Q: What does HSE06+D3 give for cinnabar (mercury sulfide) (space group P3221) (remark: with a line 88% as strong at 347 cm⁻¹)?
A: The frequency of the strongest infrared line in HSE06 is 110 cm⁻¹.

Task: estimate the DFT-HSE06 result for tetragonal Ag2Cu2O3 (space group I41/amd) (remark: with a line 92% as strong at 522 cm⁻¹).
Answer: frequency of the strongest infrared line in HSE06 495 cm⁻¹

Task: estimate the DFT-HSE06 result for monoclinic Cu2ZnSiSe2S2 (space group C2) (remark: with a line 90% as strong at 454 cm⁻¹).
Answer: frequency of the strongest infrared line in HSE06 497 cm⁻¹

Task: estimate the HSE06+D3 result for orthorhombic Ag2SnTeSe2 (space group Cmc21) (remark: with a line 80% as strong at 263 cm⁻¹).
Answer: frequency of the strongest infrared line in HSE06 162 cm⁻¹

Task: estimate the HSE06+D3 result for orthorhombic Sb4Se3 (space group Pnma) (remark: with a line 98% as strong at 175 cm⁻¹).
Answer: frequency of the strongest infrared line in HSE06 207 cm⁻¹

Task: estimate the HSE06+D3 result for orthorhombic YInTe3 (space group Cmc21) (remark: with a line 84% as strong at 141 cm⁻¹).
Answer: frequency of the strongest infrared line in HSE06 162 cm⁻¹

Task: estimate the DFT-HSE06 result for monoclinic Ag2HgSnSe2S2 (space group C2) (remark: with a line 83% as strong at 231 cm⁻¹).
Answer: frequency of the strongest infrared line in HSE06 333 cm⁻¹

Q: What does HSE06+D3 give for rhombohedral ZnInAlS4 (space group R3m) (remark: relaxed again to a c axis 10% shorter than its try's, with a line 89% as strong at 300 cm⁻¹)?
A: The frequency of the strongest infrared line in HSE06 is 493 cm⁻¹.